Simulation summary

compound, theory, remark, ZPE-uncorrected reaction energy (electronic energies only) [eV], reaction free energy at 200 °C with each gas at 1 bar [eV], reaction free energy at 300 °C with each gas at 1 bar [eV], reaction free energy at 400 °C with each gas at 1 bar [eV]
reaction MoCp(CO)2(NO)(g) + 4 H2O(g) → Mo(s) + 7 CO(g) + 13/2 H2(g) + 1/2 N2(g), RPBE//rev-vdW-DF2, "this method missed its lab check, putting depositions too far uphill", 7.34, -0.09, -1.31, -2.54
the reaction Ru(CH2CHCHCH2)(CO)3(g) + 4 NH3(g) → Ru(s) + 4 HCN(g) + 3 CO(g) + 7 H2(g), rev-vdW-DF2, "this method missed its lab check, putting depositions too far uphill", 10.84, 3.31, 2.10, 0.88
reaction Rh(CH2CHCHCH2)Cp(g) + 1/4 CH3OH(g) → Rh(s) + CpH(g) + CH2CHCHCH2(g) + 1/4 CO(g), RPBE//rev-vdW-DF2, "this method missed its lab check, putting depositions too far uphill", 0.15, -0.78, -0.96, -1.14